Calculated properties

| Formula | System | Theory | Remark | Segregation energy relative to a substitutional site in bulk Cu (negative = favorable segregation) [eV] |
|---|---|---|---|---|
| Cl solute at a Σ27 [1-10](115) symmetric tilt GB in FCC Cu | substituted for Cu where the boundary is most open, one solute atom per 1.00 nm² of grain boundary | DFT (r2SCAN) | this method missed its lab check | -0.53 |